Calculated properties

formula	space group	case	functional	volume per atom [Å3/atom]
WPd3Cu2	P4/mmm	+2% (001) biaxial strain	EAM (force field)	14.7